{"compound": "magnesium platinum silicide MgPtSi", "space_group": "Pnma, orthorhombic", "system": "compare: mixture", "method": "GGA-PBEsol", "V0 (PBEsol) [A^3/atom]": 15.89, "PBEsol formation energy [eV atom⁻¹]": -0.756}
{"compound": "gadolinium gallium oxide Gd3Ga5O12", "space_group": "Ia-3d, cubic", "system": "Mg(i)", "method": "r²SCAN", "remark": "with the framework broken", "Mg binding energy (one added atom) [eV]": -2.26}
{"compound": "ZnK2GeS4", "space_group": "I-4, tetragonal", "method": "r²SCAN", "calculated direct gap Eg^dir [eV]": 2.98}
{"compound": "nickel oxide Ni7O8", "space_group": "Fm-3m, cubic", "method": "r2SCAN+U", "elastic shear modulus [GPa]": 99, "elastic modulus [GPa]": 252}
{"compound": "SnZnCu2TeSe3", "space_group": "Cm, monoclinic", "method": "HSE06+D3", "calculated direct gap Eg^dir [eV]": 0.69, "bandgap calculated with spin–orbit coupling (SOC) [eV]": 0.60, "density ρ [g/cc]": 5.95, "formation energy ΔEcp relative to the most competing phases [meV per atom]": 19}
{"compound": "Nb-Sn compound Nb4Sn3", "space_group": "I4/mmm, tetragonal", "system": "(001) surface plane, slab: large", "method": "RPBE", "RPBE ΔE_ads(*H) [eV]": -0.12}
{"compound": "Na3MoN3", "space_group": "Cc", "method": "HSE", "calculated direct gap Eg^dir [eV]": 2.52, "bandgap calculated with spin–orbit coupling (SOC) [eV]": 2.51}
{"compound": "titanium tin carbide Ti3SnC", "space_group": "Cmcm, orthorhombic", "method": "RPBE", "remark": "−2.90 eV on another face", "RPBE ΔE_ads(*O) [eV]": -2.33}
{"compound": "SmHO", "space_group": "F-43m, cubic", "method": "r²SCAN", "V/N [A^3/atom]": 13.4}
{"compound": "gallium chromium oxide GaCrO3", "space_group": "C2/c, monoclinic", "method": "r²SCAN", "elastic shear modulus [GPa]": 80, "elastic modulus [GPa]": 211}
{"compound": "Ag-Au compound AgAu7", "space_group": "Fm-3m, cubic", "method": "r2SCAN+rVV10", "density ρ [g/cc]": 17.97, "formation energy ΔEcp relative to the most competing phases [meV per atom]": 0, "cohesive energy of the solid [eV atom⁻¹]": 3.76, "total DOS at the Fermi energy [per eV per atom]": 0.26}
{"compound": "Hf-Ni-Al compound HfNi2Al5", "space_group": "I4/mmm, tetragonal", "method": "r²SCAN", "density ρ [g/cc]": 6.26, "formation energy ΔEcp relative to the most competing phases [meV per atom]": 13, "cohesive energy of the solid [eV atom⁻¹]": 4.78, "total DOS at the Fermi energy [per eV per atom]": 0.28}
{"compound": "Mn-Fe-Ga compound Mn3FeGa4", "space_group": "P4/mmm, tetragonal", "method": "r²SCAN", "bulk modulus K [GPa]": 111}
{"compound": "lanthanum scandium oxide La3ScO6", "space_group": "R-3, rhombohedral", "method": "HSE", "calculated direct gap Eg^dir [eV]": 5.64, "bandgap calculated with spin–orbit coupling (SOC) [eV]": 5.63}
{"compound": "CuVO7Se2", "space_group": "P2_1/c, monoclinic", "method": "r2SCAN+U+rVV10", "density ρ [g/cc]": 4.45, "formation energy ΔEcp relative to the most competing phases [meV per atom]": 3}
{"compound": "langasite-type NbGa3Sr3Si2O14", "method": "r²SCAN", "heat of formation [eV atom⁻¹]": -2.89}